{"compound": "Heusler MnNi2Sb", "space_group": "Fm-3m", "method": "r²SCAN", "energy of formation [eV per atom]": -0.2}
{"compound": "Ga4SrO7", "space_group": "C2/c", "method": "HSE06", "theoretical least direct gap [eV]": 4.36, "theoretical band gap with spin-orbit coupling [eV]": 4.36}
{"compound": "Al3Co4Fe", "space_group": "Im-3m", "method": "r²SCAN", "root-mean-square Fermi velocity [10⁵ m/s]": 3.33, "plasma frequency along a [eV]": 3.15, "plasma frequency along b [eV]": 3.15, "plasma frequency along c [eV]": 3.15}
{"compound": "NdAsTe", "space_group": "Pnma", "system": "start: r²SCAN", "method": "GW (G0W0 from r2SCAN)", "remark": "4f levels left out", "theoretical band gap [eV]": 0.6}